Computed values

According to DFT-r2SCAN, LiAl₃O(BO₄)(BO₃) (P2₁/m) has a volume per atom of 8.2 Å³/atom.